First-principles data

| crystal | symmetry | system | method | result |
|---|---|---|---|---|
| NbSiCSn | R3m | at 3 GPa | WC | average volume per atom 16.5 Å³/atom |
| tetragonal Ba3Zr2TiO9 | P4/mmm, No. 123 | - | r²SCAN | theoretical Eg (direct) 2.391 eV |
| tetragonal Y2CoO4 | I4/mmm, No. 139 | at 4 GPa | PW91 | net magnetic moment μ 0.19 μB/atom |
| monoclinic In2Sb2SeTe5 | Cm, No. 8 | - | PET-OMAD-S (machine-learned potential) | average volume per atom 29.6 Å³/atom |